Calculated properties

When a (110)-oriented film of YAlSi (roughly 7 angstroms thick, using the ordered phase's crystallographic axes, outermost aluminum atoms replaced by cadmium) is calculated with r²SCAN, the density of states within about 0.2 eV of the Fermi energy is 0.503 states/eV per atom.